First-principles data

Sr2ZnO3 in No. 71 | EV93 | mean electron mass 0.38 electron masses
MgHg3ZnTe5 in No. 160 | r2SCAN (remark: doubtful: differences from other cells or methods may come from unequal k-meshes, smearings or other settings; without LO-TO splitting) | top optical phonon 261 cm⁻¹
Mg5ZnO6 in No. 123, +3% biaxial strain in the (001) plane, other dimensions held | mTASK | calculated smallest direct gap 5.370 eV
Sb2GaP3 in No. 146 | PBEsol | volume 25 Å³ per atom